Calculated properties

We ran GGA-PBEsol on amorphous Ru48Si12N40 (melt-quenched) (remark: some light atoms bonded to each other; not fully relaxed; a learned potential made the glass) and found that its minimum Si–Si nearest-neighbour separation is 2.52 Å, its minimum Si–N nearest-neighbour separation is 1.63 Å, its minimum Si–Ru nearest-neighbour separation is 2.25 Å, its minimum N–N nearest-neighbour separation is 1.11 Å, its minimum N–Ru nearest-neighbour separation is 1.80 Å and its minimum Ru–Ru nearest-neighbour separation is 2.34 Å.
We ran r²SCAN on Ca solute at the Σ3 (111)[11̄0] STGB in fcc Cu (Cu substitutional site, 2.1 Å off the boundary plane, 1 solute/0.66 nm²) (remark: this method missed its lab check) and found that its ΔE_seg (bulk Cu substitutional reference, negative = exothermic segregation) is 0.07 eV.
When an N atom (bonded to 2 C and Hf, and to Al of the surface; one of 3 alike) of intact adsorbed Hf(NMe2)4 on clean AlN(101̄0) slab (areal coverage of 0.59 per square nanometer) is calculated with r2SCAN+rVV10 (remark: partly dissociated, with a bond stretched by over 18%), the distance from N to its nearest bonded C neighbour is 1.46 Å, the longest N–C bond length is 1.47 Å, the interatomic distance between bonded N and Hf atoms is 2.50 Å, the bond length between adsorbate N and surface Al is 1.93 Å and the height above the topmost non-hydrogen atom of the adsorbate-free surface is 1.9 Å.
When the splitting of Ni(CH₂CHCH₂)₂* into Ni(CH₂CHCH₂)* and CH₂CHCH₂* on the (010) face of NiSi terminated by nickel and silicon (b the shortest axis, c the longest) is calculated with RPBE//rev-vdW-DF2 (remark: this method puts whole depositions too far uphill), the surface reaction energy ΔE, each adsorbate in its own cell is -1.15 eV.
When an H atom (neighbours Zn at 1.78 Å (which has 3 O), Zn at 1.78 Å (3 O), Zn at 1.85 Å (3 O); nearest O at 2.89 and 2.92 Å) at an O vacancy holding one H (charge +1; as H on metal; the missing O was bonded to 4 Zn; nearest metals Zn at 1.6 Å, Zn at 2.0 Å, Zn at 2.1 Å, Zn at 2.9 Å and Zn at 3.5 Å) in amorphous Ga-Zn-O with Ga:Zn = 1:5 is calculated with r²SCAN (remark: such values missed their lab check, which had only other elements; a learned potential made the glass), the ²H C_Q is -0.040 MHz and the EFG tensor asymmetry is 0.44.
We ran PBEsol on HSE06 geometries on C on N's site next to Mg on B's site in BN (F-43m) (charge -1, spin 1/2, about C3v symmetry, nucleus: C with 3 B at 1.54 Å and 1 Mg at 1.88 Å, part of the defect and with the most spin) and found that its carbon-13 contact hyperfine coupling is 55.8 MHz, its b(¹³C) (where A∥ = a + 2b) is 64.9 MHz and its site spin magnetisation (Voronoi-cell integration) is 0.582 electrons.
We ran GGA-PBEsol on a single W adatom on Mo(110) with 0.25 ML Pd substituted into the top layer (remark: the same calculation in r2SCAN+rVV10 missed its lab check on metal adatoms; the added element's arrangement is assumed) and found that its atomic adsorption energy with respect to the isolated atom (negative means binding) is -7.301 eV.
We ran HSE on a Si monovacancy near the interface between Si₂N₂O and Si(001) (9.0 Å from interface 2 into the Si, bonded to 4 Si atoms) (remark: one site in one model; the defect moves or rebonds away from this site) and found that its net spin magnetic moment in charge state -2 is 0.00 Bohr magnetons and its shortest Si-Si distance across the vacancy in charge state -2 is 2.48 Å.
When an In atom (neighbours O at 2.06, 2.07, 2.16, 2.23 and 2.31 Å; nearest metal Zn at 3.20 Å; 3.67 Å from the defect) at an O vacancy (charge +2; the missing O was bonded to 2 In and 2 Zn; nearest metals Zn at 2.1 Å, Zn at 2.2 Å, In at 2.3 Å, In at 2.8 Å and In at 3.3 Å) in amorphous In-Zn oxide (In:Zn = 1:1) is calculated with LAK on r2SCAN geometries (remark: such values missed their lab check, which had only other elements; a learned potential made the glass), the C_Q(¹¹⁵In) is 236 MHz and the EFG tensor asymmetry is 0.60.
We ran GGA-PBEsol on a freestanding 0.47-nm-diameter nanowire oriented along the [111] direction of Ni (Fm3̄m) (longitudinal transport at 300 K, 10 atoms per period) (remark: not checked against measurements; a lower magnetic state may have been missed) and found that its conductance in the ballistic limit is 2.71 G₀, its G_ballistic/A is 1.21 ×10¹⁵ S/m², its (G_bal/A)/(G_bal/A)_bulk is 0.667, its bulk-normalized conductivity (CRTA, same τ as bulk) is 0.545 and its percentage of ballistic conductance carried by majority-spin electrons is 36 %.
We ran ωB97M-V/SMD//B3LYP-D4 with 12 explicit outer waters on the aqueous species La(H₃SiO₄)(OH)(H₂O)₆⁺ (square antiprismatic, singlet, ligand bound by 1 O, protonated at O ×3; ligand, in any protonation state: silicate) and found that its summed IAO partial charge of the outer waters is 0.18 e.
When an O atom (bonded to 3 In; 3.80 Å from the defect) at an O vacancy (charge 0; the missing O was bonded to 3 In; nearest metals In at 1.8 Å, In at 1.9 Å, In at 2.4 Å, Zn at 3.0 Å and In at 3.8 Å) in amorphous In-Zn-O with In:Zn = 5:1 is calculated with LAK on r2SCAN geometries (remark: such values missed their lab check; a learned potential made the glass), the ¹⁷O C_Q is 2.56 MHz.
When RuF5 adsorbed on Ru(0001) precovered with 9.8 O per nm² (1.02 nm² cell) is calculated with rev-vdW-DF2, the d_min(F–Ru), adsorbate F to surface Ru is 2.11 Å and the max. Ru-F bond length (adsorbate) is 2.06 Å.
We ran RPBE//r2SCAN+rVV10 on the etch step *Ga + *AsH2 + HCl(g) → *Ga-Cl + AsH3(g) (HCl turning AsH2 into AsH3, with its Cl going to Ga; once the site has reacted with 2 HCl) on unpassivated In₀.₅Ga₀.₅As(110) surface (simulation cell of 1.46 nm²) (remark: not checked against measurements; a barrierless path may exist; a lower path may exist; the alloy is an ordered stand-in) and found that its forward barrier from the adsorbed state is 0.58 eV, its transition state energy ETS referenced to the free reactants is 0.52 eV and its Ea,rev (from adsorbed products) is 0.37 eV.
We ran a mean-field microkinetic model on rev-vdW-DF2 (worse than guessing on published processes) on the CoCl₂(TMEDA)/SiH₄ thermal ALD process for CoSi₂ on CoSi₂(110) with mixed Co/Si termination (doses: 10 Pa for 2 s then 100 Pa for 10 s, with 5 s purges, tmeda: tetramethylethylenediamine) (remark: this model missed its lab check; growth from the precursor alone may be false; the model has no sink for the precursor's carbon, so any that stays limits growth; no sign that the precursor is stable; some by-products' volatility is assumed; saturation is unsure, as dense layers rebuild the surface; rests on which adsorbates are assumed to crowd each other; a dose's limit may be the assumed depth at some temperatures) and found that its upper temperature limit of the ALD window (scanned from 50 to 400 °C) is 300 °C.
When vacancy-mediated bismuth diffusion in Nb (Im3̄m) (substituting for Nb, as a complex with a vacant Nb site) is calculated with r²SCAN, the Bader charge of Bi in the lowest-energy configuration is -0.90 e, the magnetic moment of Bi in the lowest-energy state is 0 Bohr magnetons, the ground-state relaxation volume is -2.1 Å³ and the minimum Bi-Nb distance in the ground state is 2.95 Å.